Computed values

Formula & Space group & System & Method & Remark & Net moment [μB/atom] & measured \\
\hline
PaCl$_4$ & I4$_1$/amd & (001) surface, t$_{film}$ = 9.4 Å & HSE & - & 0.2 & - \\
IrCo2 & P-6m2 & (11-20) surface, 5.2 Å film & r²SCAN & not the ground state & 1.5 & - \\
Co4InS8 & F-43m & (001) surface, 4.8 Å film & r²SCAN & - & 0.2 & - \\
Sc$_3$Co$_2$Pd & P4/mmm & - & HSE & - & 0.1 & - \\
CsCrSe2 & R-3m & (11-20) surface, 3.9 Å film & r2SCAN+rVV10 & - & 0.8 & - \\
CoAlGe & P4/nmm & (100) surface, t$_{film}$ = 11.7 Å & SOGGA & - & 0.0 & - \\
PtNi$_2$Cu$_3$ & P3m1 & (11$\bar{2}$0) surface, t$_{film}$ = 3.9 Å & GGA-PBEsol & - & 0.2 & - \\
inverse Heusler Fe$_2$CoSi & F$\bar{4}$3m & (110) surface, t$_{film}$ = 7.8 Å & r2SCAN+rVV10 & - & 1.5 & - \\
MgNi$_3$F$_8$ & R$\bar{3}$m & - & HSE & - & 0.5 & - \\
Ba3MnN3 & P63/m & (0001) surface, 13.6 Å film & GGA-PBEsol & - & 0.1 & - \\
Fe$_5$Pt$_2$Ni$_5$ & C2/m & - & GGA-PBEsol & - & 1.4 & - \\
PdFeOTe & P4/nmm & (100) surface, t$_{film}$ = 7.7 Å & r²SCAN & - & 0.9 & - \\
MnNiF$_6$ & R$\bar{3}$ & (11$\bar{2}$0) surface, t$_{film}$ = 12.4 Å & GGA-PBEsol & - & 0.6 & - \\
MgIrCoAl & F-43m & (110) surface, 12.6 Å film & HSE & - & 0.4 & - \\
Pt$_3$Ni & - & (100)-cut slab, roughly 8 Å in thickness, outermost Ni sites occupied by Co & GGA-PBEsol & - & 0.5 & - \\
CoNiInSb & P2$_1$ & (100) surface, t$_{film}$ = 4.9 Å & r²SCAN & - & 0.5 & - \\
MgFe2 & P63/mmc & (10-10) surface, 4.1 Å film & r2SCAN+rVV10 & - & 1.8 & - \\
NpPd$_3$ & P6$_3$/mmc & - & r2SCAN+SOC & - & 0.8 & - \\
WIrRh & - & (010)-cut slab, approximately 9 Å thick, indexed in the ordered unit cell, with Co on the outermost Ir sites & r²SCAN & - & 0.3 & - \\
CrPd$_3$Au & C2/c & (001) surface, t$_{film}$ = 4.5 Å & HSE & not the ground state & 0.8 & - \\
Fe & P6/mmm & - & r2SCAN-L & doubtful: it relaxed to a cell whose proportions differ from the given one's by over 8% & 2.7 & Fe (Im-3m): saturation moment per atom 2.216 μB (extrapolated to 0 K) \\
ZrVS4 & Pc & (010) surface, 12.0 Å film & HSE03 & - & 0.2 & - \\
AgLiMnAsTe$_4$ & I$\bar{4}$ & - & r²SCAN & - & 0.5 & - \\
MgVO3 & Cmcm & - & MS1 & - & 0.2 & - \\
Co$_3$Al & Fm$\bar{3}$m & - & r²SCAN & - & 1.2 & - \\
K2NiF4 & I4/mmm & (001) surface, 19.4 Å film & HSE & not the ground state & 0.3 & - \\
Fe$_3$Co$_3$Pt$_2$Ni$_2$ & P4mm & (110) surface, t$_{film}$ = 5.9 Å & HSE & - & 1.8 & - \\
Co$_2$Ag$_2$Cu & - & (001)-cut slab, approximately 11 Å thick, indexed in the ordered unit cell, with Ru on the outermost Ag sites & r²SCAN & - & 1.1 & - \\
Cs$_2$CrF$_6$ & Fm$\bar{3}$m & (110) surface, t$_{film}$ = 9.4 Å & GGA-PBEsol & - & 0.2 & - \\
La5P4As & - & (001) film, about 11 Å thick ({110} on the underlying cubic axes), with Ce for the outermost La & r²SCAN & - & 0.2 & - \\
rutile VO$_2$ & P4$_2$/mnm & - & GAM & - & 0.3 & - \\
CoPtNiAl & R3m & (11$\bar{2}$0) surface, t$_{film}$ = 8.1 Å & GGA-PBEsol & - & 0.5 & - \\